Within rev-vdW-DF2, N2S2ScZr2 (space group R-3m) is found to have a ΔH_f of -1.9 eV/atom.
Within r2SCAN+U, Cs4NiO4 (space group I-4) is found to have a ΔH_f of -1.2 eV/atom.